| Crystal | Space group | System | Functional | Remark | Energy of cleavage [J/m^2] |
|---|---|---|---|---|---|
| trigonal HfO2 | P-3m1, no. 164 | sheet, 2L | PET-OMAD-S+D3(BJ) (machine-learned potential) | - | 0.60 |
| monoclinic Pb2Sn2S3Se3 | C2/m, no. 12 | sheet, 1-layer slab | PBE+D3(BJ) | - | 0.42 |
| monoclinic Hf3ZrSe8 | C2/m, no. 12 | sheet, 2L | PBE+D3(BJ) | - | 0.47 |
| monoclinic HgPSe3 | C2/c, no. 15 | sheet, 1-layer slab | PBE+D3(BJ) | - | 0.34 |
| 1T-TaS2 | - | sheet, 4L | r2SCAN+D3(BJ) | - | 0.49 |
| orthorhombic Sb2Te3 | Pnma, no. 62 | sheet, 1-layer slab | PET-OMat-S+D3(BJ) (machine-learned potential) | - | 0.43 |
| monoclinic Sb4SeTe5 | Cm, no. 8 | sheet, 1-layer slab | PBE+D3(BJ) | - | 0.46 |
| trigonal Sn2SeS3 | P-3m1, no. 164 | sheet, 2L | PBE+D3(BJ) | - | 0.36 |
| monoclinic HfZrSe4 | C2/m, no. 12 | sheet, 2L | PBE+D3(BJ) | - | 0.46 |
| Hf2As2BrI | Pmm2 | sheet, 2 layers | PBE+D3(BJ) | - | 0.34 |
| WMoTe4 | Cm | sheet, 1 layer | PBE+D3(BJ) | - | 0.59 |
| rhombohedral GeGa2Te4 | R3m, no. 160 | sheet, 2L | rVV10 | doubtful | 0.43 |